DFT results

Q: What does r2SCAN+rVV10 with HSE06 band edges give for thallium monoselenide (211) contacted by HoTl (110) (remark: this method failed a lab check: a barrier's change between two metals on one substrate; 4f levels left out)?
A: The n-type Schottky barrier is -0.0729 eV and the p-type Schottky barrier is 0.596 eV.

Task: estimate the r2SCAN with hybrid band edges result for an amorphous Al0.5Dy0.5O1.29N0.14/gallium nitride stack (remark: a learned potential made the glass; this method failed a lab check: barrier for electrons; 4f levels left out).
Answer: conduction band offset ΔEc (positive if lower in GaN) 1.85 eV

Q: What does r2SCAN+rVV10 with HSE06 band edges give for calcium oxide (100) contacted by LaRu2 (100) (remark: this method failed a lab check: a barrier's change between two metals on one substrate)?
A: The n-type Schottky barrier is 1.88 eV and the p-type Schottky barrier is 3.43 eV.

Q: What does r2SCAN+rVV10 with HSE06 band edges give for monolayer WSSe (S side down) supported on PtTe (remark: this method failed a lab check: a barrier's change between two contacts, against spectra)?
A: The n-type Schottky barrier is 0.819 eV and the p-type Schottky barrier is 1.11 eV.

Q: What does r2SCAN with hybrid band edges give for amorphous Al1O1.29N0.14 on GaN (remark: a learned potential made the glass; this method failed a lab check: barrier for electrons)?
A: The conduction band offset ΔEc (positive if lower in GaN) is 2.30 eV.

Q: What does r2SCAN+rVV10 with HSE06 band edges give for monolayer GeSe on ZrSiTe (remark: this method failed a lab check: a barrier's change between two contacts, against spectra)?
A: The n-type Schottky barrier is 1.55 eV and the p-type Schottky barrier is 0.319 eV.

Q: What does r2SCAN+rVV10 with HSE06 band edges give for gadolinium orthogallate (100) contacted by potassium (110) (remark: this method failed a lab check: a barrier's change between two metals on one substrate; 4f levels left out)?
A: The n-type Schottky barrier is 1.18 eV and the p-type Schottky barrier is 4.64 eV.

Q: What does r2SCAN with HSE06 band edges give for an erbium arsenide/Ga2AsP (001) Schottky junction (remark: this method failed a lab check: a barrier's change between two contacts on one III–V crystal; this method failed a lab check: a barrier's change between two nitrides or other such compounds on Si or Ge; 4f levels left out)?
A: The n-type Schottky barrier is 1.38 eV and the p-type Schottky barrier is 0.423 eV.

Q: What does r2SCAN with HSE06 band edges give for a manganese monosilicide/germanium (111) Schottky junction?
A: The n-type Schottky barrier is 0.606 eV and the p-type Schottky barrier is 0.0469 eV.

Task: estimate the r2SCAN+rVV10 with HSE06 band edges result for P-6m2 MoP(0001) on P63/mmc CuAlO2(10-10) (remark: this method failed a lab check: a barrier's change between two metals on one substrate).
Answer: n-type Schottky barrier 1.97 eV and p-type Schottky barrier 1.53 eV

Q: What does r2SCAN+rVV10 with HSE06 band edges give for scandium nitride (100) contacted by silver (100) (remark: this method failed a lab check: a barrier's change between two metals on one substrate)?
A: The n-type Schottky barrier is -0.0270 eV and the p-type Schottky barrier is 0.950 eV.

Task: estimate the r2SCAN+rVV10 with HSE06 band edges result for boron arsenate (100) contacted by tantalum carbide (100) (remark: this method failed a lab check: a barrier's change between two metals on one substrate).
Answer: n-type Schottky barrier 1.64 eV and p-type Schottky barrier 5.10 eV

Task: estimate the r2SCAN with HSE06 band edges result for an iridium monosilicide/AlGaAs2 (110) Schottky junction (remark: this method failed a lab check: a barrier's change between two contacts on one III–V crystal; this method failed a lab check: a barrier's change between two nitrides or other such compounds on Si or Ge).
Answer: n-type Schottky barrier 0.921 eV and p-type Schottky barrier 0.819 eV

Q: What does r2SCAN+rVV10 with HSE06 band edges give for InGaN2 (110) [wurtzite (10-10)] contacted by ruthenium dioxide (101) (remark: this method failed a lab check: a barrier's change between two metals on one substrate)?
A: The n-type Schottky barrier is 0.689 eV and the p-type Schottky barrier is 0.906 eV.

Task: estimate the r2SCAN with HSE06 band edges result for a tungsten carbide/cadmium telluride (001) Schottky junction (remark: this method failed a lab check: a barrier's change between two contacts on one III–V crystal; this method failed a lab check: a barrier's change between two nitrides or other such compounds on Si or Ge).
Answer: n-type Schottky barrier 0.483 eV and p-type Schottky barrier 0.760 eV

Q: What does r2SCAN+rVV10 with HSE06 band edges give for P21/c MoO2(10-1) on R-3c InBO3(10-11) (remark: this method failed a lab check: a barrier's change between two metals on one substrate)?
A: The n-type Schottky barrier is 1.36 eV and the p-type Schottky barrier is 3.40 eV.